{"formula": "CHf", "sg": "No. 225", "case": "Nb dissolved, element-rich limits at μi = μi(pure element) or where a vacancy formation energy reaches zero, other compounds neglected", "xc": "RPBE on r2SCAN geometries", "remark": "not checked against measurements", "equilibrium activation energy of diffusion as an interstitial, from its most stable site (Hf-rich) [eV]": 11.03, "equilibrium activation energy of diffusion as an interstitial, from its most stable site (C-rich) [eV]": 12.15}
{"formula": "gaseous PH2(SMe)", "case": "name: (methanethiolato)phosphine", "xc": "G0W0@ωB97X-D3(BJ)//ωB97X-D3(BJ)", "binding energy of occupied level 7 (counted from the highest, with levels of like energy grouped) [eV]": 19.2}
{"formula": "the reaction Ni(iPr-dad)2* → Ni(CH3CH(CH3)NCHCHNC(CH3)CH3)(iPr-dad)* + H* on Al/Ni-terminated NiAl(110) precovered with 21.9 Ni per nm²", "case": "1.64 nm² cell, iPr-dad: 1,4-diisopropyl-1,4-diazabutadiene", "xc": "harmonic transition-state theory on RPBE//rev-vdW-DF2", "remark": "may be too fast, as any rise to the separated fragments isn't counted; the reactant is unbound in this method, so this means little", "log10 of the forward rate constant in s⁻¹ (200 °C)": 5.2, "log10 of the forward rate constant in s⁻¹ (300 °C)": 6.6, "log10 of the forward rate constant in s⁻¹ (400 °C)": 7.6}
{"formula": "Zn2SnO4 (P4122) with 25% W substitution for Sn (3.1×10²¹ cm⁻³)", "case": "neutral dopants in a periodic supercell, undoped r2SCAN lattice parameters, without SOC", "xc": "DFT (r2SCAN)", "remark": "not checked against measurements; one dopant per cell can't show mixed charge states; dopant states pin the Fermi level, so the carrier count is an estimate", "number of free electrons per dopant": 0.07}